First-principles data

1. Cs4NpBr7 [No. 12]: r²SCAN+rVV10 shifted to the HSE06 gap direct absorption onset at α = 1 μm⁻¹ 3.75 eV, computed offset of the absorption onset above the band gap 0.26 eV, direct absorption onset at α = 10 μm⁻¹ 4.99 eV, direct optical absorption coefficient α at λ = 589 nm 0.00 per μm, maximum theoretical PV efficiency for a 0.5-micrometer-thick absorber (direct absorption only) 0.4 %
2. RbPuP2S7 [No. 14]: r²SCAN shifted to the HSE06 gap direct absorption onset at α = 1 μm⁻¹ 3.19 eV, computed offset of the absorption onset above the band gap 0.02 eV, direct absorption onset at α = 10 μm⁻¹ 4.96 eV, direct optical absorption coefficient α at λ = 589 nm 0.00 per μm, maximum theoretical PV efficiency for a 0.5-micrometer-thick absorber (direct absorption only) 1.9 %
3. SrCrP2O7 [No. 14]: r²SCAN+U shifted to the HSE06 gap direct absorption onset at α = 1 μm⁻¹ 5.68 eV, computed offset of the absorption onset above the band gap 1.13 eV, direct absorption onset at α = 10 μm⁻¹ 7.51 eV, direct optical absorption coefficient α at λ = 589 nm 0.00 per μm, maximum theoretical PV efficiency for a 0.5-micrometer-thick absorber (direct absorption only) 0.0 %
4. CsHIF7 [P-1]: r²SCAN shifted to the HSE06 gap direct absorption onset at α = 1 μm⁻¹ 6.45 eV, computed offset of the absorption onset above the band gap 0.01 eV, direct absorption onset at α = 10 μm⁻¹ 6.49 eV, direct optical absorption coefficient α at λ = 589 nm 0.00 per μm, maximum theoretical PV efficiency for a 0.5-micrometer-thick absorber (direct absorption only) 0.0 %
5. C8H7N3O [No. 14]: r²SCAN+rVV10 shifted to the HSE06 gap direct absorption onset at α = 1 μm⁻¹ 4.30 eV, computed offset of the absorption onset above the band gap 0.06 eV, direct absorption onset at α = 10 μm⁻¹ 4.31 eV, direct optical absorption coefficient α at λ = 589 nm 0.00 per μm, maximum theoretical PV efficiency for a 0.5-micrometer-thick absorber (direct absorption only) 0.0 %
6. K2GdF5 [No. 62]: r²SCAN shifted to the HSE06 gap direct absorption onset at α = 1 μm⁻¹ 9.30 eV, computed offset of the absorption onset above the band gap 0.28 eV, direct absorption onset at α = 10 μm⁻¹ 9.77 eV, direct optical absorption coefficient α at λ = 589 nm 0.00 per μm, maximum theoretical PV efficiency for a 0.5-micrometer-thick absorber (direct absorption only) 0.0 %
7. manganese(III) metaphosphate [No. 56]: r²SCAN+U shifted to the HSE06 gap direct absorption onset at α = 1 μm⁻¹ 3.38 eV, computed offset of the absorption onset above the band gap 0.24 eV, direct absorption onset at α = 10 μm⁻¹ 4.35 eV, direct optical absorption coefficient α at λ = 589 nm 0.00 per μm, maximum theoretical PV efficiency for a 0.5-micrometer-thick absorber (direct absorption only) 1.6 %
8. Rb3PbIn3O8 [R-3m]: r²SCAN shifted to the HSE06 gap direct absorption onset at α = 1 μm⁻¹ 3.43 eV, computed offset of the absorption onset above the band gap 0.38 eV, direct absorption onset at α = 10 μm⁻¹ 4.02 eV, direct optical absorption coefficient α at λ = 589 nm 0.00 per μm, maximum theoretical PV efficiency for a 0.5-micrometer-thick absorber (direct absorption only) 1.6 %
9. Mg2VN3 [No. 36]: r²SCAN shifted to the HSE06 gap direct absorption onset at α = 1 μm⁻¹ 3.44 eV, computed offset of the absorption onset above the band gap 0.38 eV, direct absorption onset at α = 10 μm⁻¹ 3.75 eV, direct optical absorption coefficient α at λ = 589 nm 0.00 per μm, maximum theoretical PV efficiency for a 0.5-micrometer-thick absorber (direct absorption only) 1.2 %
10. C10H22CoN4O16P4 [No. 2]: r²SCAN+U+rVV10 shifted to the HSE06 gap direct absorption onset at α = 1 μm⁻¹ 5.83 eV, computed offset of the absorption onset above the band gap 0.75 eV, direct absorption onset at α = 10 μm⁻¹ 5.91 eV, direct optical absorption coefficient α at λ = 589 nm 0.00 per μm, maximum theoretical PV efficiency for a 0.5-micrometer-thick absorber (direct absorption only) 0.0 %
11. CaCuF5 [No. 15]: r²SCAN shifted to the HSE06 gap direct absorption onset at α = 1 μm⁻¹ 3.60 eV, computed offset of the absorption onset above the band gap 0.01 eV, direct absorption onset at α = 10 μm⁻¹ 4.20 eV, direct optical absorption coefficient α at λ = 589 nm 0.00 per μm, maximum theoretical PV efficiency for a 0.5-micrometer-thick absorber (direct absorption only) 0.9 %
12. SrCuCo2F8 [No. 65]: r²SCAN+U shifted to the HSE06 gap direct absorption onset at α = 1 μm⁻¹ 3.73 eV, computed offset of the absorption onset above the band gap 0.33 eV, direct absorption onset at α = 10 μm⁻¹ 4.76 eV, direct optical absorption coefficient α at λ = 589 nm 0.00 per μm, maximum theoretical PV efficiency for a 0.5-micrometer-thick absorber (direct absorption only) 0.4 %
13. C9H13Cl3N2O [No. 2]: r²SCAN+rVV10 shifted to the HSE06 gap direct absorption onset at α = 1 μm⁻¹ 4.22 eV, computed offset of the absorption onset above the band gap 0.03 eV, direct absorption onset at α = 10 μm⁻¹ 4.22 eV, direct optical absorption coefficient α at λ = 589 nm 0.00 per μm, maximum theoretical PV efficiency for a 0.5-micrometer-thick absorber (direct absorption only) 0.0 %
14. C7H11NO4S [No. 2]: r²SCAN+rVV10 shifted to the HSE06 gap direct absorption onset at α = 1 μm⁻¹ 5.23 eV, computed offset of the absorption onset above the band gap 0.02 eV, direct absorption onset at α = 10 μm⁻¹ 5.28 eV, direct optical absorption coefficient α at λ = 589 nm 0.00 per μm, maximum theoretical PV efficiency for a 0.5-micrometer-thick absorber (direct absorption only) 0.0 %
15. PbAlO(BO3) [Pnma]: r²SCAN shifted to the HSE06 gap direct absorption onset at α = 1 μm⁻¹ 4.72 eV, computed offset of the absorption onset above the band gap 0.68 eV, direct absorption onset at α = 10 μm⁻¹ 4.77 eV, direct optical absorption coefficient α at λ = 589 nm 0.00 per μm, maximum theoretical PV efficiency for a 0.5-micrometer-thick absorber (direct absorption only) 0.0 %
16. CsAl(SeO4)2 [No. 147]: r²SCAN shifted to the HSE06 gap direct absorption onset at α = 1 μm⁻¹ 6.42 eV, computed offset of the absorption onset above the band gap 0.54 eV, direct absorption onset at α = 10 μm⁻¹ 6.91 eV, direct optical absorption coefficient α at λ = 589 nm 0.00 per μm, maximum theoretical PV efficiency for a 0.5-micrometer-thick absorber (direct absorption only) 0.0 %
17. KRhGeO4 [No. 74]: r²SCAN shifted to the HSE06 gap direct absorption onset at α = 1 μm⁻¹ 3.27 eV, computed offset of the absorption onset above the band gap 0.11 eV, direct absorption onset at α = 10 μm⁻¹ 3.70 eV, direct optical absorption coefficient α at λ = 589 nm 0.00 per μm, maximum theoretical PV efficiency for a 0.5-micrometer-thick absorber (direct absorption only) 2.3 %
18. Cs2ThSe3 [No. 12]: r²SCAN+rVV10 shifted to the HSE06 gap direct absorption onset at α = 1 μm⁻¹ 3.51 eV, computed offset of the absorption onset above the band gap 0.25 eV, direct absorption onset at α = 10 μm⁻¹ 3.70 eV, direct optical absorption coefficient α at λ = 589 nm 0.00 per μm, maximum theoretical PV efficiency for a 0.5-micrometer-thick absorber (direct absorption only) 1.1 %
19. RbP2IO8 [No. 12]: r²SCAN shifted to the HSE06 gap + SOC direct absorption onset at α = 1 μm⁻¹ 3.61 eV, computed offset of the absorption onset above the band gap 0.19 eV, direct absorption onset at α = 10 μm⁻¹ 3.64 eV, direct optical absorption coefficient α at λ = 589 nm 0.00 per μm, maximum theoretical PV efficiency for a 0.5-micrometer-thick absorber (direct absorption only) 0.8 %
20. Ca7CuPt2O12 [No. 5]: r²SCAN shifted to the HSE06 gap direct absorption onset at α = 1 μm⁻¹ 3.23 eV, computed offset of the absorption onset above the band gap 0.05 eV, direct absorption onset at α = 10 μm⁻¹ 5.07 eV, direct optical absorption coefficient α at λ = 589 nm 0.00 per μm, maximum theoretical PV efficiency for a 0.5-micrometer-thick absorber (direct absorption only) 2.5 %
21. Cs3CrBr6 [P21/c]: r²SCAN+U+rVV10 shifted to the HSE06 gap direct absorption onset at α = 1 μm⁻¹ 3.43 eV, computed offset of the absorption onset above the band gap 0.13 eV, direct absorption onset at α = 10 μm⁻¹ 3.68 eV, direct optical absorption coefficient α at λ = 589 nm 0.00 per μm, maximum theoretical PV efficiency for a 0.5-micrometer-thick absorber (direct absorption only) 1.5 %
22. Cs4WF10 [No. 79]: r²SCAN shifted to the HSE06 gap direct absorption onset at α = 1 μm⁻¹ 3.91 eV, computed offset of the absorption onset above the band gap 0.06 eV, direct absorption onset at α = 10 μm⁻¹ 6.46 eV, direct optical absorption coefficient α at λ = 589 nm 0.00 per μm, maximum theoretical PV efficiency for a 0.5-micrometer-thick absorber (direct absorption only) 0.1 %
23. SrPb2CdF8 [No. 47]: r²SCAN shifted to the HSE06 gap direct absorption onset at α = 1 μm⁻¹ 5.79 eV, computed offset of the absorption onset above the band gap 0.71 eV, direct absorption onset at α = 10 μm⁻¹ 6.02 eV, direct optical absorption coefficient α at λ = 589 nm 0.00 per μm, maximum theoretical PV efficiency for a 0.5-micrometer-thick absorber (direct absorption only) 0.0 %
24. BaHfBr6 [No. 12]: r²SCAN+rVV10 shifted to the HSE06 gap direct absorption onset at α = 1 μm⁻¹ 4.30 eV, computed offset of the absorption onset above the band gap 0.34 eV, direct absorption onset at α = 10 μm⁻¹ 4.47 eV, direct optical absorption coefficient α at λ = 589 nm 0.00 per μm, maximum theoretical PV efficiency for a 0.5-micrometer-thick absorber (direct absorption only) 0.0 %
25. C4H4BrN2NaO3 [No. 15]: r²SCAN+rVV10 shifted to the HSE06 gap direct absorption onset at α = 1 μm⁻¹ 4.51 eV, computed offset of the absorption onset above the band gap 0.04 eV, direct absorption onset at α = 10 μm⁻¹ 6.03 eV, direct optical absorption coefficient α at λ = 589 nm 0.00 per μm, maximum theoretical PV efficiency for a 0.5-micrometer-thick absorber (direct absorption only) 0.0 %
26. akermanite dicalcium magnesium disilicate: r²SCAN shifted to the HSE06 gap direct absorption onset at α = 1 μm⁻¹ 6.86 eV, computed offset of the absorption onset above the band gap 0.58 eV, direct absorption onset at α = 10 μm⁻¹ 7.49 eV, direct optical absorption coefficient α at λ = 589 nm 0.00 per μm, maximum theoretical PV efficiency for a 0.5-micrometer-thick absorber (direct absorption only) 0.0 %
27. NaBiWMoO8 [No. 82]: r²SCAN shifted to the HSE06 gap + SOC direct absorption onset at α = 1 μm⁻¹ 3.93 eV, computed offset of the absorption onset above the band gap 0.53 eV, direct absorption onset at α = 10 μm⁻¹ 3.95 eV, direct optical absorption coefficient α at λ = 589 nm 0.00 per μm, maximum theoretical PV efficiency for a 0.5-micrometer-thick absorber (direct absorption only) 0.0 %
28. SrAlCmO4 [No. 107]: r²SCAN shifted to the HSE06 gap direct absorption onset at α = 1 μm⁻¹ 5.09 eV, computed offset of the absorption onset above the band gap 0.29 eV, direct absorption onset at α = 10 μm⁻¹ 5.59 eV, direct optical absorption coefficient α at λ = 589 nm 0.00 per μm, maximum theoretical PV efficiency for a 0.5-micrometer-thick absorber (direct absorption only) 0.0 %
29. C12H12Na2O14Rb2 [No. 2]: r²SCAN+rVV10 shifted to the HSE06 gap direct absorption onset at α = 1 μm⁻¹ 6.55 eV, computed offset of the absorption onset above the band gap 0.08 eV, direct absorption onset at α = 10 μm⁻¹ 7.27 eV, direct optical absorption coefficient α at λ = 589 nm 0.00 per μm, maximum theoretical PV efficiency for a 0.5-micrometer-thick absorber (direct absorption only) 0.0 %
30. C14H2F10N2 [No. 14]: r²SCAN+rVV10 shifted to the HSE06 gap direct absorption onset at α = 1 μm⁻¹ 3.34 eV, computed offset of the absorption onset above the band gap 0.05 eV, direct absorption onset at α = 10 μm⁻¹ 3.38 eV, direct optical absorption coefficient α at λ = 589 nm 0.00 per μm, maximum theoretical PV efficiency for a 0.5-micrometer-thick absorber (direct absorption only) 2.0 %
31. cesium aluminum sulfate [No. 164]: r²SCAN shifted to the HSE06 gap direct absorption onset at α = 1 μm⁻¹ 9.00 eV, computed offset of the absorption onset above the band gap 1.44 eV, direct absorption onset at α = 10 μm⁻¹ 9.66 eV, direct optical absorption coefficient α at λ = 589 nm 0.00 per μm, maximum theoretical PV efficiency for a 0.5-micrometer-thick absorber (direct absorption only) 0.0 %
32. rubidium metasilicate [No. 14]: r²SCAN shifted to the HSE06 gap direct absorption onset at α = 1 μm⁻¹ 6.01 eV, computed offset of the absorption onset above the band gap 0.83 eV, direct absorption onset at α = 10 μm⁻¹ 7.06 eV, direct optical absorption coefficient α at λ = 589 nm 0.00 per μm, maximum theoretical PV efficiency for a 0.5-micrometer-thick absorber (direct absorption only) 0.0 %